DFT results

## BiBrCa4Te2 (space group I4/mmm, No. 139), I substitutional on Te (I_Te), 1 in 10
r2SCAN meta-GGA results
calculated largest energy gap near the Fermi level: 1.462 eV
calculated energy separation between the highest filled and lowest empty states: 0.000 eV

## AlF6Rb3 (space group I4/m, No. 87)
HSE06 hybrid DFT results
calculated largest energy gap near the Fermi level: 8.579 eV
calculated energy separation between the highest filled and lowest empty states: 8.579 eV

## Al3AsGaP3 (space group Cm, No. 8), neutral Al vacancy (V_Al) (next to 1 As and 3 P), 32-atom cell
N12 results
calculated largest energy gap near the Fermi level: 1.629 eV
calculated energy separation between the highest filled and lowest empty states: 0.000 eV

## Ag2BeS4Si (space group I-4, No. 82)
HISS results
calculated largest energy gap near the Fermi level: 3.978 eV
calculated energy separation between the highest filled and lowest empty states: 3.978 eV

## CuBC4N4 (space group P-43m)
HSE12 results
calculated largest energy gap near the Fermi level: 5.308 eV
calculated energy separation between the highest filled and lowest empty states: 5.308 eV

## Al3Ga2P3Sb2 (space group Imm2, No. 44)
HSE06 hybrid DFT results
calculated largest energy gap near the Fermi level: 1.475 eV
calculated energy separation between the highest filled and lowest empty states: 1.475 eV

## As6Ga7InP2 (space group Cm, No. 8)
HSE06 hybrid DFT results
calculated largest energy gap near the Fermi level: 1.141 eV
calculated energy separation between the highest filled and lowest empty states: 1.141 eV

## AgCl3Cs2 (space group Pnma, No. 62), neutral Cl vacancy (V_Cl) (site 1 of 3), 48-atom cell
HSEsol results
calculated largest energy gap near the Fermi level: 2.769 eV
calculated energy separation between the highest filled and lowest empty states: 1.119 eV
net spin magnetic moment per cell: 1 Bohr magnetons
maximum local spin moment: 0.228 Bohr magnetons

## CsRbSnI6 (space group F-43m), Fe substituting for Sn, 1 in 4
TPSSh results
remark: doubtful: the result may have an error that comes from the set-up or the analysis
calculated largest energy gap near the Fermi level: 0.463 eV

## TiSnPt2S8 (space group P3m1), neutral Pt vacancy (site 2 of 2), 36-atom cell
PBEsol0 results
remark: doubtful
calculated largest energy gap near the Fermi level: 1.042 eV
calculated energy separation between the highest filled and lowest empty states: 1.042 eV

## Ca2AgBiSe4 (space group P2/m), neutral Bi vacancy, 32-atom cell
HSE06 hybrid DFT results
remark: doubtful: the moment doesn't fit the electron count, so bands are partly filled on this k-mesh
calculated largest energy gap near the Fermi level: 1.683 eV
calculated energy separation between the highest filled and lowest empty states: 0.000 eV
net spin magnetic moment per cell: 2 Bohr magnetons
maximum local spin moment: 0.205 Bohr magnetons

## Ag2Rb2S2Se2Zr (space group C2, No. 5)
HSE06 hybrid DFT results
calculated largest energy gap near the Fermi level: 2.703 eV
calculated energy separation between the highest filled and lowest empty states: 2.703 eV